AgBSe₂ (C2/m) by PBEsol => transverse speed of sound in a polycrystal 1.835 km/s, elastic Debye temperature 226.8 K
W₂CrSi₂C₅ (P3m1), at the lattice parameters of W₂HfSi₂C₅ by HSE12 => net moment 0.3 μB per atom